D019 Ti3In (P63/mmc), (10-11) surface, ending in 2 Ti over TiIn by r²SCAN → work function 3.56 eV
CaNi5 (P6/mmm), (10-11) surface, ending in half a plane of Ni over Ni and Ni by r²SCAN → work function 4.23 eV